First-principles data

Cl-terminated Si(001)-(2×1) under +1.5% in-plane strain, reaction SiCl2(g) + Cl* → SiCl3* (insertion in a surface bond) at a surface Si atom, surface cell area 2.44 nm² | transition-state theory on ωB97M-V//r2SCAN+rVV10 with a CCSD(T) cluster correction (remark: not checked against measurements) | log10 of the gas-surface reaction rate in s⁻¹ per free site at a reactant gas pressure of 1 Torr and 400 °C: -1.1 | log10 of the gas-surface reaction rate in s⁻¹ per free site at a reactant gas pressure of 1 Torr and 600 °C: -0.5 | log10 of the gas-surface reaction rate in s⁻¹ per free site at a reactant gas pressure of 1 Torr and 800 °C: -0.1 | log10 of the gas-surface reaction rate in s⁻¹ per free site at a reactant gas pressure of 1 Torr and 1000 °C: 0.2 | log10(k/s⁻¹) from the adsorbed state at 400 °C: 7.7 | log10(k/s⁻¹) from the adsorbed state at 600 °C: 8.6
beta-Si3N4 (P63/m), Si on N's site next to interstitial H, charge 0, on the N site with 3 Si at 1.73 to 1.74 Å, atom: Si with 1 H at 1.48 Å and 3 Si at 2.12 to 2.14 Å, part of the defect | r2SCAN ΔSCF (remark: such values missed their lab check; the frozen core may make Si's shifts 10 to 20% too large) | Si 2p core-level binding energy shift from the defect-free crystal: -3.96 eV | initial-state term of ΔE_B(Si 2p) (defective minus perfect crystal): -3.43 eV | final-state relaxation contribution to the Si 2p BE shift from the perfect-lattice value: -0.53 eV